At the HSE06 on r2SCAN geometries level, an H atom (neighbours Ga at 1.53 Å (which has 3 O); nearest O at 2.59 and 2.63 Å) at interstitial H (charge -1; as H on metal; nearest metals Ga at 1.5 Å, In at 2.5 Å, Ga at 2.6 Å, Ga at 3.1 Å and In at 3.4 Å) in amorphous In-Ga oxide (In:Ga = 2:1) (remark: such values missed their lab check, which had only other elements; a learned potential made the glass; usually not the lowest form at this charge; includes a lasting rearrangement of the glass) shows a ²H C_Q of 0.084 MHz and an electric field gradient asymmetry parameter of 0.08.